First-principles data

| compound | functional | bulk modulus B [GPa] | observed |
|---|---|---|---|
| cadmoselite (cadmium(II) selenide) | PBEsol | 52 | bulk modulus = 55 GPa |